At the RPBE on r2SCAN+rVV10 geometries level, a shorted metal-ferroelectric-metal structure of Pca2_1 Hf₀.₅Zr₀.₅O₂(001) with Ta-terminated TaN(111) as top and bottom electrodes (8 cation planes thick, ordered alloy, rock-salt TaN strained to fit the film, abrupt single-domain model, polarization counted from cubic fluorite, with 1/2 O removed and 1/2 N added for each outermost cation at its top interface, polarized away from the top interface) (remark: not checked against measurements; an electrode reconstructed; an electrode reconstructed in the reference capacitor; includes any change in the interface's reconstruction) shows an energy change from the stoichiometric interface (relative to O2 and N2 at 0 K, uncorrected) of 1.08 eV per O replaced.
According to r2SCAN+rVV10, a shorted capacitor of polar (Pca21) ZrO2 (111) between Ru(0001) electrodes (6 cation planes thick, hcp Ru strained to fit the film, abrupt single-domain model, polarization counted from cubic fluorite, with 1/2 O removed and 1/2 F added for each outermost cation at its top interface, polarized toward the top interface) (remark: not checked against measurements; includes any change in the interface's reconstruction) has an energy change from the stoichiometric interface (relative to O2 and F2 at 0 K, uncorrected) of -0.30 eV per O replaced.